Calculated properties

BaSnS3 [Pnma, #62] by r2SCAN+rVV10 -> hole mass (along a) 0.67 m_e, hole mass (along b) 0.99 m_e, hole mass (along c) 12 m_e
CsSnF5 [P4/mmm, #123] by DFT-r2SCAN -> hole mass (in the ab plane) 4.3 m_e
Gd(NO3)(OH)2 [P2_1, #4] by r2SCAN+rVV10 -> hole mass (at 10° from a) 14 m_e, hole mass (along b) 14 m_e, hole mass (at 10° from the normal to the ab plane) 24 m_e
Al2Si2O5(OH)4 [Cc, #9] by r2SCAN+rVV10 -> hole mass (along b) 8.8 m_e, hole mass (at 4° from a) 26 m_e, hole mass (at 4° from the normal to the ab plane) 46 m_e
Zn2SiTe4 [I-42m, #121] by r2SCAN+rVV10 -> hole mass (in the ab plane) 0.72 m_e, hole mass (along c) 0.60 m_e
PbTiO3 [P2_1/m, #11] by r2SCAN+rVV10 -> hole mass (at 4° from the normal to the bc plane) 1.1 m_e, hole mass (along b) 1.2 m_e, hole mass (at 4° from c) 2.1 m_e
Fr4AmO4 [C2/m] by r2SCAN+rVV10 -> hole mass (along b) 0.49 m_e
LiSiS2 [P2/m, #10] by DFT-r2SCAN -> hole mass (along b) 0.32 m_e, hole mass (at 3° from [10−1]) 3.6 m_e, hole mass (at 3° from [101]) 7.2 m_e
Na3HO [P2_1/m, #11] by DFT-r2SCAN -> hole mass (along b) 0.78 m_e
Na4BaSb2 [R-3m, #166] by r2SCAN+rVV10 -> hole mass (in the ab plane) 1.5 m_e, hole mass (along c) 0.34 m_e
Ag2ZnScF7 [Imm2, #44] by DFT-r2SCAN -> hole mass (along c) 14 m_e, hole mass (along a) 16 m_e, hole mass (along b) 34 m_e
InGaIrO6 [P-31c, #163] by DFT-r2SCAN -> hole mass (in the ab plane) 2.9 m_e, hole mass (along c) 2.2 m_e
CsSrTaS4 [P2_1/m, #11] by r2SCAN+rVV10 -> hole mass (along b) 0.57 m_e, hole mass (along a) 4.0 m_e, hole mass (normal to the ab plane) 20 m_e
LiBeAs [P4/nmm, #129] by DFT-r2SCAN -> hole mass (in the ab plane) 0.25 m_e, hole mass (along c) 0.83 m_e
ZnMn2O8 [P-3, #147] by r2SCAN+rVV10 -> hole mass (in the ab plane) 2.6 m_e, hole mass (along c) 31 m_e
MgMnV2O6 [C2/c, #15] by r2SCAN+U -> hole mass (at 9° from the normal to the bc plane) 2.3 m_e, hole mass (at 9° from c) 2.6 m_e, hole mass (along b) 3.2 m_e
Tl2(SH)Br [P2_1/m, #11] by r2SCAN+rVV10 -> hole mass (along b) 0.35 m_e, hole mass (at 9° from the normal to the ab plane) 0.79 m_e, hole mass (at 9° from a) 1.6 m_e
K2Cr2GeS6 [C2/m, #12] by DFT-r2SCAN -> hole mass (along b) 1.1 m_e, hole mass (along a) 2.1 m_e
Ca3FeN3 [Cmcm] by DFT-r2SCAN -> hole mass (along a) 0.66 m_e, hole mass (along c) 4.1 m_e
NaCa2MoF8 [Cmmm, #65] by r2SCAN+U -> hole mass (along b) 18 m_e
SnON [C2/m, #12] by r2SCAN+rVV10 -> hole mass (along b) 0.42 m_e, hole mass (at 16° from [10−1]) 2.9 m_e, hole mass (at 19° from [101]) 3.4 m_e
BaSr4Au2O8 [I4/mmm, #139] by DFT-r2SCAN -> hole mass (in the ab plane) 1.4 m_e, hole mass (along c) 3.5 m_e
LiMnCrF6 [P-31c, #163] by r2SCAN+U -> hole mass (in the ab plane) 48 m_e, hole mass (along c) 28 m_e
TlPbDyBr6 [P-31c, #163] by r2SCAN+rVV10 -> hole mass (in the ab plane) 0.95 m_e, hole mass (along c) 1.6 m_e